DFT results

monoclinic Dy(OH)2Br [P2_1/m] by r2SCAN+rVV10 (remark: 4f levels left out) => computed bandgap 4.4 eV
rhombohedral AuIn2S [R-3m] by r²SCAN => interband part of Im ε(ω) at a photon energy of 0.5 eV 42, interband part of Im ε(ω) at a photon energy of 0.75 eV 32, interband part of Im ε(ω) at a photon energy of 1 eV 30, interband part of Im ε(ω) at a photon energy of 1.25 eV 29, interband part of Im ε(ω) at a photon energy of 1.5 eV 29, interband part of Im ε(ω) at a photon energy of 2 eV 18